Simulation summary

[transition-state theory on optB88-vdW//r²SCAN+rVV10] hydroxylated monoclinic ZrO2 (-111) surface with a bridging OH density of 4.5 nm⁻², reaction C5H7O2* + H2 → Hacac + H* at a full inhibitor layer of acetylacetone (enol) (bound by Hacac + OH* → C5H7O2* + H2O; 3.0 per nm²), in-plane cell area 1.33 nm², pressure of the gas 10 Pa (remark: r2SCAN+rVV10 missed its lab check on layers' densities and losses; the loss may only thin the layer): log10 of the net rate per site in s⁻¹, ignoring competing reactions (150 °C) = -25.7, log10 of the net rate per site in s⁻¹, ignoring competing reactions (250 °C) = -19.4, log10 of the net rate per site in s⁻¹, ignoring competing reactions (350 °C) = -15.6, log10 of the net rate per site in s⁻¹, ignoring competing reactions (450 °C) = -13.0
[transition-state theory on rev-vdW-DF2//r²SCAN+rVV10] clean (111) surface of copper, reaction [C5HF6O2]* + Hf(NMe2)4 → NMe2* + [C5HF6O2]Hf(NMe2)3* (Hf(NMe2)4 = tetrakis(dimethylamido)hafnium) at a full inhibitor layer of hexafluoroacetylacetone (enol) (bound by Hhfac → C5HO2F6* + ½ H2; 2.7 per nm²), in-plane cell area 1.48 nm², pressure of the gas 10 Pa (remark: not checked against measurements; a surface atom is drawn up, over an unknown barrier; from a constrained structure, not a true saddle; the product can fall back, so it assumes a further step that takes 1 s; with estimated vibrations): log10 of the net rate per site in s⁻¹, ignoring competing reactions (150 °C) = -21.9, log10 of the net rate per site in s⁻¹, ignoring competing reactions (250 °C) = -21.2, log10 of the net rate per site in s⁻¹, ignoring competing reactions (350 °C) = -20.7
[transition-state theory on HSE06-D3(BJ)//r²SCAN+rVV10] amorphous SiO2 with 4.1 OH per nm², reaction [C4H12NSi]* + Ru(dmbd)(CO)3 → [C4H12NSi]Ru(dmbd)(CO)2* + CO (Ru(dmbd)(CO)3 = tricarbonyl(2,3-dimethylbutadiene)ruthenium) at a full inhibitor layer of bis(dimethylamino)dimethylsilane (bound by SiMe2(NMe2)2 + H* → SiC4H12N* + C2H7N; 2.1 per nm²), less one molecule per cell,, 1.45 nm² cell, gas at 10 Pa (remark: not checked against measurements; a higher saddle may lie on the way; an unconfirmed saddle; one patch of a glass that a learned potential made; the reference layer relaxed to a lower form; the slab has a lower form; with estimated vibrations): log10 of the net rate per site in s⁻¹, ignoring competing reactions (150 °C) = -20.5, log10 of the net rate per site in s⁻¹, ignoring competing reactions (250 °C) = -17.3, log10 of the net rate per site in s⁻¹, ignoring competing reactions (350 °C) = -15.0
[transition-state theory on HSE06-D3(BJ)//r²SCAN+rVV10] amorphous HfO2 film surface with an areal OH density of 6.7/nm², reaction O-H* + Ru(tmm)(CO)3 → O-Ru(CO)3(tmm·H)* (Ru(tmm)(CO)3 = tricarbonyl(trimethylenemethane)ruthenium) at a full inhibitor layer of butanethiol (bound by BuSH + OH* → C4H9S* + H2O; 3.3 per nm²), in-plane cell area 1.19 nm², pressure of the gas 10 Pa (remark: not checked against measurements; from a constrained structure, not a true saddle; one patch of a glass that a learned potential made; the product can fall back, so it assumes a further step that takes 1 s; the true top may be higher; with estimated vibrations): log10 of the net rate per site in s⁻¹, ignoring competing reactions (150 °C) = -27.8, log10 of the net rate per site in s⁻¹, ignoring competing reactions (250 °C) = -25.3, log10 of the net rate per site in s⁻¹, ignoring competing reactions (350 °C) = -23.5
[transition-state theory on optB88-vdW//r²SCAN+rVV10] amorphous Si2N2O functionalized with NH2 at 1.7/nm², OH at 3.4/nm² and NH at 3.4/nm², reaction N-H* + Si3H8 → N-SiH(SiH3)2* + H2, in-plane cell area 1.18 nm², pressure of the gas 10 Pa (remark: r2SCAN+rVV10 missed its lab check on sticking probabilities; its edge-sharing tetrahedra may be unusually reactive; one patch of a glass that a learned potential made; the slab has a lower form; with estimated vibrations): log10 of the net rate per site in s⁻¹, ignoring competing reactions (150 °C) = -13.2, log10 of the net rate per site in s⁻¹, ignoring competing reactions (250 °C) = -10.9, log10 of the net rate per site in s⁻¹, ignoring competing reactions (350 °C) = -9.4, log10 of the net rate per site in s⁻¹, ignoring competing reactions (450 °C) = -8.3
[transition-state theory on r²SCAN+rVV10] clean (110) surface of tungsten, reaction AcOH → OAc* + H* (by O-H scission; AcOH = acetic acid), in-plane cell area 1.13 nm², pressure of the gas 10 Pa (remark: this method missed its lab check on sticking probabilities; the adsorbed molecule has a nearly broken bond; with estimated vibrations): log10 of the net rate per site in s⁻¹, ignoring competing reactions (150 °C) = 4.3, log10 of the net rate per site in s⁻¹, ignoring competing reactions (250 °C) = 4.5, log10 of the net rate per site in s⁻¹, ignoring competing reactions (350 °C) = 4.4, log10 of the net rate per site in s⁻¹, ignoring competing reactions (450 °C) = 4.4
[transition-state theory on HSE06-D3(BJ)//r²SCAN+rVV10] Cu2O(100) with 5.6 bridging OH per nm² (a model of copper's native oxide), carrying the product of O-H* + RuO4 → O-RuO3(OH)*, reaction RuO3(OH)* + H2 → RuHO2(OH)2*, 1.43 nm² cell, gas at 10 Pa (remark: not checked against measurements; a spin crossing wasn't calculated; its electronic state is in doubt; the precursor's own reaction is doubtful; the product can fall back, so it assumes a further step that takes 1 s; with estimated vibrations): log10 of the net rate per site in s⁻¹, ignoring competing reactions (150 °C) = -13.1, log10 of the net rate per site in s⁻¹, ignoring competing reactions (250 °C) = -10.1, log10 of the net rate per site in s⁻¹, ignoring competing reactions (350 °C) = -8.6, log10 of the net rate per site in s⁻¹, ignoring competing reactions (450 °C) = -8.6
[transition-state theory on rev-vdW-DF2//r²SCAN+rVV10] bare Si(100), with buckled dimers (p(2×2)), reaction GeCl4 → GeCl3* + Cl*, 1.18 nm² cell, gas at 10 Pa (remark: this method missed its lab check on sticking probabilities; a lower path may exist; a lower, reacted state exists): log10 of the net rate per site in s⁻¹, ignoring competing reactions (150 °C) = 3.8, log10 of the net rate per site in s⁻¹, ignoring competing reactions (250 °C) = 3.3, log10 of the net rate per site in s⁻¹, ignoring competing reactions (350 °C) = 2.9, log10 of the net rate per site in s⁻¹, ignoring competing reactions (450 °C) = 2.6
[transition-state theory on r²SCAN+rVV10] amorphous Ta2O5 film surface with an areal OH density of 4.7/nm², reaction O-H* + Ru(tmm)(CO)3 → O-Ru(CO)3(tmm·H)* (Ru(tmm)(CO)3 = tricarbonyl(trimethylenemethane)ruthenium) at a full inhibitor layer of acetylacetone (enol) (bound by Hacac + OH* → C5H7O2* + H2O; 3.1 per nm²), less one molecule per cell,, in-plane cell area 1.27 nm², pressure of the gas 10 Pa (remark: not checked against measurements; one patch of a glass that a learned potential made; the product can fall back, so it assumes a further step that takes 1 s; the slab has a lower form; with estimated vibrations): log10 of the net rate per site in s⁻¹, ignoring competing reactions (150 °C) = -8.1, log10 of the net rate per site in s⁻¹, ignoring competing reactions (250 °C) = -9.2, log10 of the net rate per site in s⁻¹, ignoring competing reactions (350 °C) = -10.0
[transition-state theory on r²SCAN+rVV10] bare Ru(0001), reaction HfCp(OMe)3 → C8H13HfO3* + H* (by C-H scission; HfCp(OMe)3 = (cyclopentadienyl)trimethoxohafnium) at a full inhibitor layer of bis(dimethylamino)dimethylsilane (bound by SiMe2(NMe2)2 → SiC6H17N2* + ½ H2; 1.9 per nm²), less one molecule per cell,, 1.57 nm² cell, gas at 10 Pa (remark: not checked against measurements; assumes that the H is carried off; with estimated vibrations): log10 of the net rate per site in s⁻¹, ignoring competing reactions (150 °C) = 4.1, log10 of the net rate per site in s⁻¹, ignoring competing reactions (250 °C) = 4.1, log10 of the net rate per site in s⁻¹, ignoring competing reactions (350 °C) = 3.7
[transition-state theory on rev-vdW-DF2//r²SCAN+rVV10] amorphous Al2O3 film surface with an areal OH density of 7.2/nm², reaction [C6H6N]* + Mo(CO)6 → [C6H6N]Mo(CO)5* + CO at a full inhibitor layer of aniline (bound by aniline + OH* → C6H6N* + H2O; 4.5 per nm²), less one molecule per cell,, in-plane cell area 1.11 nm², pressure of the gas 10 Pa (remark: not checked against measurements; one patch of a glass that a learned potential made; the slab has a lower form; with estimated vibrations): log10 of the net rate per site in s⁻¹, ignoring competing reactions (150 °C) = -19.0, log10 of the net rate per site in s⁻¹, ignoring competing reactions (250 °C) = -15.5, log10 of the net rate per site in s⁻¹, ignoring competing reactions (350 °C) = -13.0
[transition-state theory on rev-vdW-DF2//r²SCAN+rVV10] amorphous Si3N4 with surface densities of 4.3 NH2 and 4.3 NH per nm², reaction N-H* + Ru(EtCp)(dmpd) → N-Ru(dmpd)* + EtCpH (Ru(EtCp)(dmpd) = (2,4-dimethylpentadienyl)(ethylcyclopentadienyl)ruthenium), in-plane cell area 1.16 nm², pressure of the gas 10 Pa (remark: this method missed its lab check on sticking probabilities; crowded by its periodic images; its edge-sharing tetrahedra may be unusually reactive; one patch of a glass that a learned potential made; the slab has a lower form; with estimated vibrations): log10 of the net rate per site in s⁻¹, ignoring competing reactions (150 °C) = -17.3, log10 of the net rate per site in s⁻¹, ignoring competing reactions (250 °C) = -14.0, log10 of the net rate per site in s⁻¹, ignoring competing reactions (350 °C) = -12.0, log10 of the net rate per site in s⁻¹, ignoring competing reactions (450 °C) = -10.6